Within r²SCAN, a monoclinic Sc₆Se₅S(131) slab [C2/m] (Sc-terminated, with Sc₄Se₅S beneath) is found to have a tensile surface stress τ averaged over in-plane directions of 2.5 N/m.

Nb incorporated on the Mo sublattice (NbMo) in trigonal Mo₂SeS₃ [P3m1] (site at 0 0 0, multiplicity 1, Wyckoff letter a) was studied in r2SCAN+rVV10 with HSE06 band edges, where its trap level E_t − E_v (-1/0) equals 0.09 eV and its trap depth E_c − E_t (-1/0) equals 1.08 eV.

Within HSE, Si on Zn's site next to a vacancy of O in wurtzite ZnO [P63mc] (remark: Si_Zn–v_O(+4) may not be converged) is found to have a binding energy (Si_Zn[+2] + V_O[+2] → (Si_Zn-V_O)[+4], > 0 is attractive) of -1.64 eV.

Within HSE, the (010) surface of La4Ga2O9 [P21/c] (ending in 2 Ga over 2 O, half a plane of O, 2 O and 2 La, from the bulk band edges) is found to have a CBM depth below vacuum of 1.30 eV.

A configurationally random alloy of ZnSnSb₁.₇₉₂P₀.₂₀₈ [I4̄2d] was studied in r2SCAN+rVV10, where its mean Zn–Sb NN distance equals 2.63 Å, its mean Zn–P NN distance equals 2.39 Å, its mean Sn–Sb NN distance equals 2.82 Å and its mean Sn–P NN distance equals 2.59 Å.

Within r2SCAN+rVV10, a tetragonal KAlTe₂(100) slab [I4/mcm] (Te-terminated, with KAl beneath) is found to have a surface energy γ of 0.31 J/m².

a cubic zirconium(IV) oxide(211) slab [Fm3̄m] (terminated by O (out of ZrO₂), with ZrO (out of ZrO₂) and ZrO₂ beneath) was studied in r²SCAN, where its energy of occupied surface states above the valence band maximum equals 0.73 eV and its tensile surface stress τ averaged over in-plane directions equals 4.4 N/m.

The (210) surface of CdZn3S4 [P-43m] (ending in Cd (out of CdZn) over S, half a plane of Zn and S, from the bulk band edges) was studied in r²SCAN, where its CBM depth below vacuum equals 3.35 eV.

Within r2SCAN+U, a perovskite potassium trifluoronickelate(110) slab (terminated by half a layer of F, with KNiF beneath) is found to have a surface energy γ of 0.82 J/m².

Within HSE, a trigonal Mg₂ZnAs₂(101̄0) slab [P3m1] (terminated by half a layer of Mg, with MgAs beneath, from the bulk band edges) is found to have a CBM depth below vacuum of 2.50 eV.

Within DD-RSH-CAM, Li on Hg's site in HgTe [P3221] (remark: further charges may be stable) is found to have a trap level E_t − E_v (-1/+1) of 0.11 eV and a trap depth E_c − E_t (-1/+1) of 0.83 eV.

Within r²SCAN, a cubic InGa₇As₈(110) slab [F4̄3m] (Ga₄As₄-terminated, with InGa₃As₄ beneath, from the bulk band edges) is found to have a valence band maximum below the vacuum level of 5.12 eV.

Within r²SCAN, a neutral S vacancy in CuInGeS4 [I-4] (S-rich) is found to have a formation energy before relaxation of 2.83 eV and a change in net magnetic moment of 0.0 μ_B.

a monoclinic W₃Mo(011) slab [P2/m] (terminated by half a layer of Mo, with W beneath) was studied in r²SCAN, where its surface energy γ equals 3.62 J/m².

Within r2SCAN with HSE06 band edges, a H interstitial (Hᵢ) in monoclinic Rb₂NaAl₆F₂₁ [C2] (remark: By its imaginary polar vibration the perfect crystal would distort at 0 K, and these numbers are for the undistorted form) is found to have a trap level E_t − E_v (0/+1) of 6.84 eV, a trap depth E_c − E_t (0/+1) of 2.72 eV, a trap level E_t − E_v (-1/0) of 6.91 eV and a trap depth E_c − E_t (-1/0) of 2.66 eV.

The O–C complex (ON–CSi) in beta-trisilicon tetranitride was studied in PBE0, where its trap level E_t − E_v (0/+1) equals 3.64 eV, its trap level E_t − E_v (-1/0) equals 4.25 eV and its trap level E_t − E_v (-2/-1) equals 5.02 eV.